Calculated properties

| crystal | symmetry | method | formation energy [eV per atom] |
|---|---|---|---|
| Cs2Os2O9 | R-3m | DFT-r2SCAN | -1.27 |